First-principles data

compound & space group & case & method & remark & result \\
\hline
non-crystalline SiO$_2$ & - & one H2 molecule & r2SCAN on r2SCAN+rVV10 geometries & not checked against measurements; a learned potential made the glass & solution energy at the lowest site (from the free gas, negative if bound, median over 5 cells) -0.04 eV \\
HCHO* → CH$_2$* + O* on the Mo/N-terminated β-Mo$_2$N(001) surface & - & - & optB88-vdW//rev-vdW-DF2 & the same calculation in rev-vdW-DF2 missed its lab check & activation barrier from the adsorbed reactant 0.97 eV; energy of the transition state relative to the gas-phase reactant -1.31 eV \\
hydroxylated (010) β-Ga$_2$O$_3$ (OH coverage: 5.8 nm⁻² terminal, 5.8 nm⁻² bridging) & - & band of the bend of OH bonded to two Ga (the 3rd highest in wavenumber of 6 such; 2 modes per cell), 1.4 nm² cell & rev-vdW-DF2 & not checked against measurements & infrared intensity (per cell, field normal to the surface) 21 km/mol \\
freestanding (0001)-oriented film of wurtzite GaN (P63mc, 4 cation layers thick) & - & 2×2 cell, with 1 × (N³⁻ added on the positive face and N³⁻ taken off on the negative face) per 35 Å² cell & r2SCAN+rVV10 & not checked against measurements & polar displacement in the film's middle as a share of the bulk's (along the bulk's direction) 96 %; polar displacement of the cations relative to the anions in the film's middle (in-plane magnitude) 0.000 Å; polar displacement of the cations relative to the anions in the film's middle (toward the positive face) 0.615 Å \\
InGaZnO4 & P2/m & Hf on In's site next to a vacancy of In, Ga and Zn ordered in rows, charge -1, spin 1/2, on the In site with 6 O at a mean 2.19 Å and the In site with 6 O at a mean 2.19 Å, about C1 symmetry, nucleus: O with 1 Zn at 2.02 Å and 2 In at 2.23 Å, with the most spin & PBEsol on HSE06 geometries & - & isotropic ¹⁷O hyperfine coupling a -20.7 MHz; axial ¹⁷O hyperfine coupling b (A∥ = a + 2b) -81.6 MHz; quadrupole coupling eQVzz/h of ¹⁷O -7.87 MHz; net spin on the atom (in its Voronoi cell) 0.572 electrons \\
surface decomposition of CHCHCHCHCH* to CHCHCCHCH* + H* on the Al termination of θ-CuAl$_2$(001) & - & - & RPBE//rev-vdW-DF2 & not checked against measurements & reaction energy (each species adsorbed separately) 0.01 eV \\
lone Hf atom on a substrate-free h-BN monolayer with a four-atom hole left by taking out one N and its three nearest neighbours & - & where it lands, in a periodic sheet of 68 atoms & r2SCAN+rVV10 & - & highest filled level relative to the vacuum (on the atom's side) -5.92 eV; lowest empty level relative to the vacuum (on the atom's side) -5.39 eV \\
PH⁻ + NH$_2$ channel of dissociative attachment to PH(NH$_2$) in the gas phase & - & - & ωB97M-V//ωB97X-D3(BJ) & not checked against measurements; a structure keeps a stray imaginary mode & thermochemical threshold energy at 0 K 2.37 eV \\
reaction cyclo[C(CH2CH3)(O)CHCHCHCHCH]* → PhEt* + O* on Ru(0001) & - & PhEt: ethylbenzene & r2SCAN+rVV10//rev-vdW-DF2 & not checked against measurements & reaction energy (each species adsorbed separately) -1.53 eV \\
amorphous InGaZnO_x (In/Ga/Zn molar ratio 3/2/1) & - & O atom (bonded to 1 In, 1 Ga and 1 Zn at 1.85 to 2.16 Å) (the higher in coupling of 2 such), defect-free, quenched sample 1 & LAK on r2SCAN geometries & such values missed their lab check; a learned potential made the glass & quadrupole coupling C_Q of ¹⁷O 5.39 MHz \\
H-covered Co(0001) (1 ML, fcc sites) & - & reaction aniline → NHPh* + H* (by N-H scission), 0.84 nm² cell, gas at 10 Pa & transition-state theory on rev-vdW-DF2//r2SCAN+rVV10 & this method missed its lab check on sticking probabilities & Arrhenius activation energy of the reaction from the adsorbed state (250 °C) 1.88 eV; log10 of the rate constant of the reaction from the adsorbed state in s⁻¹ (250 °C) -5.7; log10 of the reverse rate constant in s⁻¹ (250 °C) 12.1; log10 of the reaction probability per collision (250 °C) -17.4 \\
Ti$_5$Si$_3$ (pentatitanium trisilicide) & P6$_3$/mcm, #193 & tungsten diffusion by exchange with a vacancy, on Ti's site, paired with a vacancy of Ti & optB86b-vdW on r2SCAN geometries & the same calculation in r2SCAN missed its lab check & activation energy of diffusion at a fixed vacancy concentration 3.00 eV \\